Computed values

1. aqueous [Ge(C₃H₄O₃)(OH)₃]⁻ ion, trigonal bipyramidal, singlet, ligand bound by 1 alcohol O and 1 carboxyl O; ligand, in any protonation state: L-lactate: ωB97M-V/SMD//B3LYP-D4 with no outer waters IAO charge on Ge 1.71 e, intrinsic atomic orbital charge on the L-lactate ligand -1.19 e, mean q_IAO per OH ligand -0.51 e, partial charge on the most positive H atom from intrinsic atomic orbital analysis 0.404 e